First-principles data

- an O vacancy with added 2 Cl near the interface of SiO2 on Si(001) (model 2), 0.8 Å into the Si from interface 1: DFT (r2SCAN) (remark: one site in one model; one charge is only metastable; the passivant doesn't stay bonded at the defect; includes a wider rearrangement of the stack; the same calculation in HSE06 missed its lab check) E(0/-2) − E_V, with E_V of Si 1.49 eV
- V_O+H near the interface of the Al-doped HfO₂/SiO₂ stack on Si(001), 0.5 Å into the amorphous SiO2 from interface 2, the first interface of SiO2 with HfO2: hybrid DFT (HSE06) (remark: one site in one model; the passivant doesn't stay bonded at the defect; includes a wider rearrangement of the stack; this method missed its lab check) E(+1/-1) − E_V, with E_V of Si 0.67 eV
- a regular Si-Si bond with added F near the interface of Si4O5N2 on Si(001), 0.1 Å into the amorphous Si4O5N2 from interface 2: DFT (r2SCAN) (remark: one site in one model; its depth differs with its charge; the same calculation in HSE06 missed its lab check) E(+1/0) − E_V, with E_V of Si 0.16 eV
- vacant O site near the interface of the Hf₀.₅Zr₀.₅O₂/SiO₂ stack on the (001) face of Si, 1.1 Å into the amorphous Hf0.5Zr0.5O2 from interface 2, the first interface of SiO2 with Hf0.5Zr0.5O2, at a site bonded to 1 Hf + 2 Zr: hybrid DFT (HSE06) (remark: one site in one model; not converged with the cell's size; a lower structure may be missing; this method missed its lab check) E(+2/0) − E_V, with E_V of Si 0.94 eV, trap depth below the Si conduction band, +2/0 transition 0.18 eV, (+2/0) charge transition level above the a-SiO₂ VBM 4.41 eV, trap level (+2/0) below E_C of a-SiO₂ 3.06 eV, (+2/0) charge transition level above the a-Hf₀.₅Zr₀.₅O₂ VBM 4.06 eV, trap level (+2/0) below E_C of a-Hf₀.₅Zr₀.₅O₂ 1.25 eV